Formula  Case  Method  Remark  N–C bond length [Å]  N–Hf bond length [Å]  Vertical distance above the highest heavy atom of the adsorbate-free surface [Å]
amorphous SiO2 with 4.1 Si-CH3 per nm²  N atom (in a molecule with no bond to the surface; bonded to 2 C and Hf; one of 4 alike) of intact adsorbed Hf(NEtMe)4, coverage 0.69 per nm²  r²SCAN+rVV10  one small patch, and a learned potential made the glass  1.45  2.04  3.2